{"formula": "transition state of the gas-phase protolysis Si(CH3)3(N(CH3)2) + CH3OH → Si(CH3)2(N(CH3)2)(OCH3) + CH4", "case": "on the singlet potential energy surface", "xc": "ωB97X-D3(BJ)", "length of the breaking Si–C bond [Å]": 2.30, "MBO(Si–C) for the breaking bond": 0.62, "length of the breaking H–O bond [Å]": 1.11, "MBO(H–O) for the breaking bond": 0.55, "forming Si–O bond length [Å]": 1.97, "Mayer bond order of the forming Si-O bond": 0.54}
{"formula": "the gas-phase dissociative ionization e⁻ + CF3SH → CF2SH⁺ + F + 2 e⁻", "case": "parent molecule: trifluoromethanethiol", "xc": "PBE0-D3(BJ)//ωB97X-D3(BJ)", "remark": "not checked against measurements", "0 K thermochemical threshold energy [eV]": 12.66}
{"formula": "CH3CH on the Si-terminated PtSi(011) surface (axes b < a < c)", "xc": "r²SCAN+rVV10//rev-vdW-DF2", "remark": "the same calculation in rev-vdW-DF2 missed its lab check", "formation energy referenced to gas-phase CH4 and H2 [eV]": 1.53}
{"formula": "H at an O vacancy site in amorphous Ga Zn oxide with Ga and Zn in the atomic ratio 1:1", "case": "q = -1, H–Zn = 1.60 and 1.92 Å, nearest O at 2.51 Å from H", "xc": "r2SCAN", "remark": "a learned potential made the glass; this method's wavenumbers just missed their lab check", "wavenumber of the stiffest harmonic H mode [cm^-1]": 1628, "Bader charge on H [e]": -0.43}
{"formula": "reaction MoO2Cl2(g) + 5/3 Si3H8(g) → MoSi2(s) + SiCl2(g) + 2 SiO(g) + 20/3 H2(g)", "xc": "RPBE//rev-vdW-DF2", "remark": "this method missed its lab check, putting depositions too far uphill", "E_elec(products) − E_elec(reactants) [eV]": 1.64, "thermodynamic driving force as ΔG of reaction at 200 °C, each gas at 1 bar [eV]": -2.45, "thermodynamic driving force as ΔG of reaction at 300 °C, each gas at 1 bar [eV]": -3.21, "thermodynamic driving force as ΔG of reaction at 400 °C, each gas at 1 bar [eV]": -3.99}
{"formula": "alpha-alumina", "sg": "R-3c, rhombohedral", "case": "gallium substituting for aluminum (Ga(Al)), charge +1, spin 1/2, about C1 symmetry, nucleus: Ga with 5 O at 1.83 to 2.04 Å, part of the defect, 2.4 Å from the atom with the most spin", "xc": "HSE06", "remark": "the isotropic part lacks core polarization", "Fermi contact term for ⁶⁹Ga [MHz]": -55.4, "⁶⁹Ga anisotropic hyperfine parameter b (A∥ = a + 2b) [MHz]": 1.47}
{"formula": "a-InGaZnO (In:Ga:Zn = 5:1:6)", "case": "O atom (of a hydroxyl; neighbours In at 2.15 Å (which has 6 O), In at 2.19 Å (6 O), In at 2.37 Å (5 O); H at 0.971 Å; 0.97 Å from the defect) at interstitial H (charge +1; as a hydroxyl; nearest metals In at 2.6 Å, In at 2.6 Å, In at 2.7 Å, In at 2.8 Å and Zn at 3.5 Å)", "xc": "HSE06 on r²SCAN geometries", "remark": "such values missed their lab check; a learned potential made the glass; includes a lasting rearrangement of the glass", "oxygen-17 quadrupolar coupling C_Q [MHz]": -6.81, "asymmetry ηQ of the quadrupole coupling tensor": 0.30}
{"formula": "gas-phase reaction H2O + SiH(OSiH3)3 → H2 + Si(OH)(OSiH3)3", "case": "second reactant: a molecular model of a hydride; surface modeled: silica", "xc": "PBE0-D3(BJ)//ωB97X-D3(BJ)", "remark": "not checked against measurements", "ΔH‡ (298 K, singlet path, vs. separated reactants) [kJ mol⁻¹]": 125.8}
{"formula": "*SiHCl3 → *SiCl3 + *H on C54-TiSi2(111) (Si-terminated)", "xc": "RPBE//rev-vdW-DF2", "remark": "an adsorbed state has a lower form, perhaps behind a barrier; a pose with a barely broken bond is lower; an earlier saddle may be higher; only an estimate, as no saddle converged; the reactant is unbound in this method, so this means little", "activation barrier relative to the adsorbed reactant [eV]": 0.24}
{"formula": "NiAl", "sg": "Pm-3m", "case": "Ru on Ni's site, rich limits set by the pure elements or spontaneous vacancies, ignoring other compounds", "xc": "PBEsol on r²SCAN geometries", "remark": "not checked against measurements", "heat of solution of bulk ruthenium at the Ni-rich limit [eV]": 0.12, "heat of solution of bulk ruthenium at the Al-rich limit [eV]": -1.00}
{"formula": "amorphous Ga2O3", "case": "Ga atom (bonded to 4 O; 2.96 Å from the defect) at an O vacancy holding one H (charge +1; as H on metal; the missing O was bonded to 3 Ga; nearest metals Ga at 1.9 Å, Ga at 2.2 Å, Ga at 2.3 Å, Ga at 3.3 Å and Ga at 3.7 Å)", "xc": "r2SCAN", "remark": "such values missed their lab check; a learned potential made the glass; the sign means little, as η is near 1", "C_Q(⁷¹Ga) [MHz]": -17.2, "asymmetry ηQ of the quadrupole coupling tensor": 0.93}
{"formula": "the gas-phase reaction Cr(CO)5(PEt3) → Cr(CO)4(PEt3) + CO", "xc": "a collision-limit estimate on ωB97M-V//PBE0-D3(BJ)", "remark": "not checked against measurements", "log10 of an upper bound on the high-pressure rate constant in s⁻¹ at 200 °C": 0.3, "log10 of an upper bound on the high-pressure rate constant in s⁻¹ at 300 °C": 3.5, "log10 of an upper bound on the high-pressure rate constant in s⁻¹ at 400 °C": 5.7}
{"formula": "the reaction Ru(cyclo[CCHCHCHCHCH])(chd)* → Ru(chd)* + cyclo[CCHCHCHCHCH]* on Ru(0001)", "case": "chd: 1,3-cyclohexadiene", "xc": "rev-vdW-DF2", "remark": "this method puts whole depositions too far uphill", "reaction energy for separately adsorbed reactants and products [eV]": 0.24}
{"formula": "rs-GaN with 8.33 cation% Sb", "case": "no applied stress, one SQS realization with cell contents Ga44Sb4N48", "xc": "HSE06 on r²SCAN+rVV10 geometries", "remark": "this method missed its lab check; a structure has almost no gap, so the k-mesh may be too coarse", "theoretical Eg (counting any defect levels) [eV]": 0.36}
{"formula": "dissociative attachment process e + RuH(CO)4 → H + Ru(CO)4⁻ in the gas phase", "xc": "PBE0-D3(BJ)//ωB97X-D3(BJ)", "remark": "not checked against measurements", "0 K thermochemical threshold energy [eV]": 0.36}
{"formula": "SiCl2F* → SiCl2* + F* on the Si-terminated NiSi2(111) surface", "xc": "optB88-vdW//rev-vdW-DF2", "remark": "not checked against measurements", "reaction energy for separately adsorbed reactants and products [eV]": 0.19}